Simulation summary

At the r2SCAN level, GaSn3Zr5 (P6_3/mcm) shows a rms displacement along one axis at 298 K (Zr) of 0.072 Å, a rms displacement along one axis at 298 K (Ga) of 0.077 Å and a rms displacement along one axis at 298 K (Sn) of 0.074 Å.